First-principles data

| compound | space group | functional | formation enthalpy [eV atom⁻¹] |
|---|---|---|---|
| monoclinic Sr3Mg2In4 | C2/m | r²SCAN | -0.5 |
| LaCo3Si2 | Imma | r²SCAN | -0.5 |
| Li5AgS3 | C2/c | r²SCAN | -1.3 |
| C6H6OS4 | Cc | r²SCAN+rVV10 | -0.1 |
| orthorhombic K2NaSnCl5 | Cmc21 | r²SCAN+rVV10 | -1.8 |
| Ca2Cu3Zn | Fmmm | r²SCAN | -0.1 |
| cubic Ra2NiNpO6 | Fm-3m | r²SCAN+U | -2.8 |
| cubic Sr4Nb3VO12 | Im-3m | r²SCAN+U | -3.2 |
| rhombohedral Na2TlAsBr6 | R3 | r²SCAN+rVV10 | -1.0 |
| TiNb2As | I-4 | r²SCAN | -0.6 |
| orthorhombic RbV2O4(IO3)3 | Ima2 | r²SCAN | -1.3 |
| trigonal YCrNpO6 | P-31c | r²SCAN+U | -3.1 |
| monoclinic Fe4Sb3 | C2/m | r²SCAN | 0.1 |
| tetragonal MnNi2Ga3 | P4/mmm | r²SCAN | -0.3 |
| hexagonal Eu3N2Cl | P63/mmc | r²SCAN | -1.6 |
| Sc2FeIr5B2 | P4/mbm | r²SCAN | -0.8 |
| monoclinic CsRbVSe3 | C2/m | r²SCAN+rVV10 | -1.3 |
| Rb4BiPu3O12 | I4/mmm | r²SCAN | -2.4 |
| BaCa2Ag2 | P21/m | r²SCAN | -0.2 |
| monoclinic YSiS3 | P21/c | r²SCAN | -1.5 |
| monoclinic Ni2RhBi4 | C2/m | r²SCAN | -0.1 |
| orthorhombic Eu5Cd2Sb5F | Cmcm | r²SCAN+rVV10 | -1.4 |
| hexagonal Y3PtAg2In3 | P-62m | r²SCAN | -0.7 |
| triclinic CaNbF6 | P-1 | r²SCAN | -3.6 |